Simulation summary

Task: estimate the rev-vdW-DF2 result for solid Fe(hfac)2(thf)2 (molecular crystal, space group Pna21, 8 formula units per primitive cell).
Answer: average Fe-O bond distance 2.054 Å, shortest O···H contact between neighbouring molecules 2.40 Å, shortest F···H contact between neighbouring molecules 2.40 Å, intermolecular d_min(H···H) 2.18 Å and shortest Fe···F contact between neighbouring molecules 4.19 Å